DFT results

ordered TiSi₀.₅Ge₀.₅ (No. 51), ε_biax = +4.5% in the (100) plane
functional: PBEsol
longest Ge–neighbour distance in the first coordination sphere: 2.610 Å
out-of-plane strain ε⊥ for the (100) orientation: -4.090 %

GaAl₄BN₆ (No. 156)
functional: PBE
atomic volume: 10.1 Å^3/atom

GaAl₂N₂As (No. 119)
functional: SCAN
D(E) averaged from about 0.2 eV below to about 0.2 eV above EF: 0.116 states/eV per atom

pyrite-type TiO2 (Pa-3)
functional: HSE06
theoretical electronic band gap: 2.79 eV
lab value: TiO2 (anatase, I41/amd): band gap = 3.2 eV (bulk value)

Rb₅Fe₂VO₆ (No. 122)
functional: r2SCAN
theoretical E_CBM − E_VBM over the mesh k-points only (may exceed the true Eg, taken as 0 if below 0.1 eV): 0.90 eV

Eu2In2O5 (Pbam)
functional: PBE+U
heat of formation: -2.43 eV atom⁻¹

HfZrV2Si4 (Pm), on the lattice of HfZrTi2Si4
functional: PBEsol
D(E) averaged from about 0.2 eV below to about 0.2 eV above EF: 0.667 states/eV per atom

NaSnNbBiO₆ (No. 216)
functional: r2SCAN
theoretical electronic band gap: 0.00 eV